| formula | case | theory | remark | result |
|---|---|---|---|---|
| amorphous In-Ga-Zn-O (In:Ga:Zn = 1:3:6) | O atom (neighbours Zn at 2.03 Å (which has 4 O), Zn at 2.03 Å (4 O), In at 2.14 Å (5 O), In at 2.19 Å (4 O); 3.0 Å from the defect) at an O vacancy holding one H (charge 0; as H on metal; the missing O was bonded to 3 In and 1 Zn; nearest metals Zn at 2.3 Å, In at 2.3 Å, In at 2.3 Å, In at 2.6 Å and In at 3.0 Å) | LAK on r2SCAN geometries | a learned potential made the glass; it may ionize in a larger cell; this form is never the stable one in HSE06 | s-orbital spin population in the atom's PAW sphere 0.019 electrons; α minus β p-electron population in the atom's PAW sphere 0.055 electrons |
| amorphous InGaZnO4 of low density (5.24 g/cm³) | In atom (neighbours O at 2.05, 2.06, 2.17 and 2.24 Å; nearest metal Zn at 3.00 Å; 4.99 Å from the defect) at an O vacancy with one H 3.9 Å away (charge 0; as H on metal; the missing O was bonded to 1 In, 2 Ga and 1 Zn; the metals nearest to the vacant site are In at 2.0 Å, Zn at 2.3 Å, Zn at 2.4 Å, In at 2.6 Å and Zn at 3.5 Å) | LAK on r2SCAN geometries | a learned potential made the glass; it may ionize in a larger cell; this form is never the stable one in HSE06 | s-orbital spin population in the atom's PAW sphere 0.008 electrons; α minus β p-electron population in the atom's PAW sphere 0.002 electrons; net spin of d character in the atom's projector augmented-wave sphere 0.000 electrons |
| amorphous In-Ga-Zn-O (In:Ga:Zn = 10:1:1) | O atom (neighbours Ga at 2.03 Å (which has 5 O), In at 2.07 Å (4 O), In at 2.10 Å (5 O), In at 2.29 Å (6 O); 3.58 Å from the defect) at an O vacancy holding one H (charge 0; as H on metal; the missing O was bonded to 4 In; nearest metals In at 1.9 Å, In at 2.0 Å, In at 2.5 Å, In at 2.9 Å and In at 4.1 Å) | HSE06 on r2SCAN geometries | a learned potential made the glass; it may ionize in a larger cell; this form is never the stable one in HSE06 | s-orbital spin population in the atom's PAW sphere 0.004 electrons; α minus β p-electron population in the atom's PAW sphere 0.041 electrons |
| amorphous In-Ga-Zn-O (In:Ga:Zn = 5:1:6) | In atom (neighbours O at 2.09, 2.19, 2.26 and 2.30 Å; nearest metal Zn at 2.90 Å; 1.79 Å from the defect) with the most spin in its sphere at an O vacancy with one H 2.4 Å away (charge 0; as H on metal; the missing O was bonded to 2 In and 2 Zn; the metals nearest to the vacant site are In at 1.8 Å, In at 2.0 Å, In at 2.5 Å, Zn at 2.5 Å and Zn at 2.8 Å) | r2SCAN | a learned potential made the glass; it may ionize in a larger cell; this form is never the stable one in HSE06 | s-orbital spin population in the atom's PAW sphere 0.085 electrons; α minus β p-electron population in the atom's PAW sphere 0.054 electrons; net spin of d character in the atom's projector augmented-wave sphere 0.010 electrons |
| a-GaZnO (Ga:Zn = 1:2) | H atom (neighbours Ga at 1.70 Å (which has 3 O), Zn at 1.74 Å (2 O); nearest O at 2.56 and 2.90 Å) at an O vacancy holding one H (charge 0; as H on metal; the missing O was bonded to 2 Ga and 1 Zn; nearest metals Zn at 1.6 Å, Ga at 1.9 Å, Ga at 2.1 Å, Zn at 3.1 Å and Zn at 3.5 Å) | LAK on r2SCAN geometries | a learned potential made the glass; this form is never the stable one in HSE06 | s-orbital spin population in the atom's PAW sphere 0.026 electrons |
| a-GaZnO (Ga:Zn = 2:1) | Zn atom (neighbours O at 1.96, 2.01, 2.11, 2.15 and 2.30 Å; nearest metal Ga at 2.86 Å; 4.2 Å from the defect) at an O vacancy holding one H (charge 0; as H on metal; the missing O was bonded to 2 Ga and 1 Zn; nearest metals Ga at 1.8 Å, Ga at 1.9 Å, Zn at 3.3 Å, Ga at 3.3 Å and Ga at 3.3 Å) | r2SCAN | a learned potential made the glass; the structure isn't a minimum in HSE06; it may ionize in a larger cell; this form is never the stable one in HSE06 | s-orbital spin population in the atom's PAW sphere 0.003 electrons; α minus β p-electron population in the atom's PAW sphere 0.001 electrons; net spin of d character in the atom's projector augmented-wave sphere 0.000 electrons |
| amorphous In-Ga-Zn-O (In:Ga:Zn = 4:2:3) | Zn atom (neighbours O at 1.89, 1.95, 2.03 and 2.06 Å; nearest metal Zn at 2.67 Å; 4.77 Å from the defect) at an O vacancy holding one H (charge 0; as H on metal; the missing O was bonded to 2 In and 1 Zn; nearest metals Zn at 1.8 Å, In at 1.8 Å, In at 3.3 Å, Ga at 3.5 Å and In at 3.5 Å) | LAK on r2SCAN geometries | a learned potential made the glass; it may ionize in a larger cell; this form is never the stable one in HSE06 | s-orbital spin population in the atom's PAW sphere -0.001 electrons; α minus β p-electron population in the atom's PAW sphere 0.001 electrons; net spin of d character in the atom's projector augmented-wave sphere 0.013 electrons |
| amorphous In-Ga-Zn-O (In:Ga:Zn = 1:2:1) | Ga atom (neighbours O at 1.87, 1.88, 1.90 and 2.02 Å; nearest metal Zn at 2.83 Å; 1.85 Å from the defect) at an O vacancy with one H 3.7 Å away (charge 0; as H on metal; the missing O was bonded to 1 In and 2 Ga; the metals nearest to the vacant site are In at 1.7 Å, Ga at 1.8 Å, In at 2.7 Å, Ga at 2.8 Å and Ga at 3.2 Å) | HSE06 on r2SCAN geometries | a learned potential made the glass; it may ionize in a larger cell; this form is never the stable one in HSE06 | s-orbital spin population in the atom's PAW sphere 0.046 electrons; α minus β p-electron population in the atom's PAW sphere 0.043 electrons; net spin of d character in the atom's projector augmented-wave sphere 0.013 electrons |
| amorphous In-Ga-Zn-O (In:Ga:Zn = 2:1:1) | O atom (neighbours In at 2.10 Å (which has 6 O), In at 2.22 Å (4 O), In at 2.32 Å (6 O), In at 2.36 Å (6 O); 2.91 Å from the defect) at an O vacancy with one H 2.4 Å away (charge 0; as H on metal; the missing O was bonded to 1 In and 2 Ga; the metals nearest to the vacant site are In at 1.8 Å, In at 2.4 Å, Ga at 2.6 Å, Zn at 3.0 Å and Ga at 3.5 Å) | HSE06 on r2SCAN geometries | a learned potential made the glass; this form is never the stable one in HSE06 | s-orbital spin population in the atom's PAW sphere 0.008 electrons; α minus β p-electron population in the atom's PAW sphere 0.123 electrons |
| a-GaZnO (Ga:Zn = 5:1) | Ga atom (neighbours O at 1.83, 1.85, 1.86 and 1.89 Å; nearest metal Zn at 3.12 Å; 2.65 Å from the defect) at interstitial H (charge 0; as unbonded H; nearest metals Zn at 2.4 Å, Ga at 2.6 Å, Ga at 2.7 Å, Ga at 2.7 Å and Ga at 2.8 Å) | LAK on r2SCAN geometries | a learned potential made the glass; this form is never the stable one in HSE06 | s-orbital spin population in the atom's PAW sphere -0.002 electrons; α minus β p-electron population in the atom's PAW sphere -0.004 electrons; net spin of d character in the atom's projector augmented-wave sphere -0.001 electrons |
| amorphous In-Ga-Zn-O (In:Ga:Zn = 4:1:1) | O atom (neighbours Ga at 1.83 Å (which has 3 O), In at 2.16 Å (5 O), In at 2.20 Å (6 O); 4.43 Å from the defect) at an O vacancy holding one H (charge 0; as H on metal; the missing O was bonded to 3 In; nearest metals In at 1.9 Å, In at 2.3 Å, In at 2.8 Å, In at 3.1 Å and Ga at 3.1 Å) | LAK on r2SCAN geometries | a learned potential made the glass; the structure isn't a minimum in HSE06; this form is never the stable one in HSE06 | s-orbital spin population in the atom's PAW sphere 0.006 electrons; α minus β p-electron population in the atom's PAW sphere 0.081 electrons |
| a-InGaO (In:Ga = 1:2) | H atom (neighbours Ga at 1.63 Å (which has 4 O), In at 2.03 Å (4 O); nearest O at 2.55 and 2.55 Å) at an O vacancy holding one H (charge 0; as H on metal; the missing O was bonded to 1 In and 2 Ga; nearest metals Ga at 1.8 Å, In at 2.2 Å, Ga at 2.3 Å, Ga at 3.3 Å and Ga at 3.7 Å) | r2SCAN | a learned potential made the glass; this form is never the stable one in HSE06 | s-orbital spin population in the atom's PAW sphere 0.005 electrons |
| amorphous In-Ga-Zn oxide (In:Ga:Zn = 2:1:2) | Zn atom (neighbours O at 1.87, 1.95, 1.98 and 1.99 Å; nearest metal Zn at 2.59 Å; 2.16 Å from the defect) at an O vacancy with one H 3.8 Å away (charge 0; as H on metal; the missing O was bonded to 2 In and 1 Zn; the metals nearest to the vacant site are Zn at 1.6 Å, Ga at 1.8 Å, Zn at 2.2 Å, Zn at 3.1 Å and In at 3.1 Å) | LAK on r2SCAN geometries | a learned potential made the glass; this form is never the stable one in HSE06 | s-orbital spin population in the atom's PAW sphere -0.003 electrons; α minus β p-electron population in the atom's PAW sphere -0.003 electrons; net spin of d character in the atom's projector augmented-wave sphere 0.003 electrons |
| amorphous In-Ga-Zn-O (In:Ga:Zn = 1:1:4) | Zn atom (neighbours O at 1.93, 1.93 and 2.08 Å; nearest metal Zn at 2.64 Å; 1.68 Å from the defect) with the most spin in its sphere at an O vacancy with one H 2.3 Å away (charge 0; as H on metal; the missing O was bonded to 1 In and 3 Zn; the metals nearest to the vacant site are Zn at 1.7 Å, Zn at 1.8 Å, Zn at 1.8 Å, In at 2.3 Å and Ga at 3.6 Å) | HSE06 on r2SCAN geometries | a learned potential made the glass; it may ionize in a larger cell; this form is never the stable one in HSE06 | s-orbital spin population in the atom's PAW sphere 0.050 electrons; α minus β p-electron population in the atom's PAW sphere 0.062 electrons; net spin of d character in the atom's projector augmented-wave sphere 0.013 electrons |
| amorphous In-Ga-Zn-O (In:Ga:Zn = 1:3:2) | O atom (neighbours Ga at 1.79 Å (which has 4 O), Zn at 1.93 Å (5 O), In at 2.02 Å (4 O); 2.49 Å from the defect) at an O vacancy with one H 2.4 Å away (charge 0; as H on metal; the missing O was bonded to 2 In, 1 Ga and 1 Zn; the metals nearest to the vacant site are In at 2.0 Å, In at 2.1 Å, Ga at 2.2 Å, Zn at 2.5 Å and Zn at 3.6 Å) | r2SCAN | a learned potential made the glass; this form is never the stable one in HSE06 | s-orbital spin population in the atom's PAW sphere 0.003 electrons; α minus β p-electron population in the atom's PAW sphere 0.051 electrons |
| amorphous In-Zn oxide (In:Zn = 2:1) | H atom (neighbours In at 1.82 Å (which has 4 O), In at 2.01 Å (5 O); nearest O at 2.74 and 2.82 Å) at an O vacancy holding one H (charge 0; as H on metal; the missing O was bonded to 3 In; nearest metals In at 2.1 Å, In at 2.2 Å, In at 2.8 Å, In at 2.9 Å and In at 3.5 Å) | LAK on r2SCAN geometries | a learned potential made the glass; the structure isn't a minimum in HSE06; this form is never the stable one in HSE06 | s-orbital spin population in the atom's PAW sphere 0.008 electrons |